Q: What does PBEsol ΔSCF on r2SCAN+rVV10 geometries give for a surface Ru atom (bonded to 6 Al and 4 Ru, and to Cl of the adsorbate; 0.1 Å above the adsorbate-free surface's top heavy atom; one of 2 alike) beside intact adsorbed SiH2Cl2 on bare (110) face of RuAl (θ = 1.00 nm⁻²) (remark: its lab check passed, but had no case like this; at best metastable, as a reacted form is lower)?
A: The core-level Ru 3d5/2 binding-energy shift (relative to the substrate's own line) is 0.02 eV.